{"formula": "Sn2Ge5Pb", "sg": "No. 160", "xc": "PET-MAD-S 1.6 (machine-learned potential)", "elastic stiffness constant C44 [GPa]": 21.65, "Poisson's ratio from the Hill-averaged bulk and shear moduli": 0.295, "polycrystalline longitudinal elastic wave velocity vl [km/s]": 3.687, "aggregate shear-wave velocity VS [km/s]": 1.989, "Debye temperature from elastic constants [K]": 216.6}
{"formula": "Sc2O2BrI", "sg": "No. 99", "xc": "PET-OMat-S+D3(BJ) (machine-learned potential)", "elastic stiffness constant C44 [GPa]": 3.31, "Poisson's ratio from the Hill-averaged bulk and shear moduli": 0.332}
{"formula": "K3In2Cl5", "sg": "No. 139", "xc": "PET-OMat-S (machine-learned potential)", "elastic stiffness constant C44 [GPa]": 5.25, "Poisson's ratio from the Hill-averaged bulk and shear moduli": 0.289, "polycrystalline longitudinal elastic wave velocity vl [km/s]": 3.155, "aggregate shear-wave velocity VS [km/s]": 1.720, "Debye temperature from elastic constants [K]": 178.1}
{"formula": "Mg6CdZn", "sg": "I4/mmm", "xc": "PET-OMat-S (machine-learned potential)", "elastic stiffness constant C44 [GPa]": 25.20, "Poisson's ratio from the Hill-averaged bulk and shear moduli": 0.328, "polycrystalline longitudinal elastic wave velocity vl [km/s]": 4.201, "aggregate shear-wave velocity VS [km/s]": 2.124, "Debye temperature from elastic constants [K]": 255.2}
{"formula": "AgInSiTe4", "sg": "No. 82", "xc": "PET-OMat-S (machine-learned potential)", "elastic stiffness constant C44 [GPa]": 16.94, "Poisson's ratio from the Hill-averaged bulk and shear moduli": 0.259, "polycrystalline longitudinal elastic wave velocity vl [km/s]": 2.835, "aggregate shear-wave velocity VS [km/s]": 1.616, "Debye temperature from elastic constants [K]": 166.2}
{"formula": "NbCu2Zn3", "sg": "No. 123", "xc": "PET-OMat-S (machine-learned potential)", "elastic stiffness constant C44 [GPa]": 94.52, "Poisson's ratio from the Hill-averaged bulk and shear moduli": 0.327, "polycrystalline longitudinal elastic wave velocity vl [km/s]": 4.755, "aggregate shear-wave velocity VS [km/s]": 2.413, "Debye temperature from elastic constants [K]": 333.6}
{"formula": "MgZn2Se3", "sg": "I-4m2", "xc": "PET-OMat-S (machine-learned potential)", "elastic stiffness constant C44 [GPa]": 30.06, "Poisson's ratio from the Hill-averaged bulk and shear moduli": 0.307, "polycrystalline longitudinal elastic wave velocity vl [km/s]": 4.327, "aggregate shear-wave velocity VS [km/s]": 2.283, "Debye temperature from elastic constants [K]": 260.9}
{"formula": "Mn2FeNi9", "sg": "No. 164", "xc": "MACE-MPA-0 (machine-learned potential)", "elastic stiffness constant C44 [GPa]": 88.24, "Poisson's ratio from the Hill-averaged bulk and shear moduli": 0.286, "polycrystalline longitudinal elastic wave velocity vl [km/s]": 6.290, "aggregate shear-wave velocity VS [km/s]": 3.445, "Debye temperature from elastic constants [K]": 509.2}